DFT results

[SevenNet-0 (machine-learned potential)] Sn3GeN2Br2, two-dimensional crystal (remark: doubtful: it relaxed to a cell whose proportions differ from the given one's by over 8%): energy of mixing from Sn2NBr and Ge2NBr as such sheets = 16.51 meV/atom
[DFT (PBE)] SnGeNBr, sheet: energy of mixing from Sn2NBr and Ge2NBr as such sheets = 5.649 meV/atom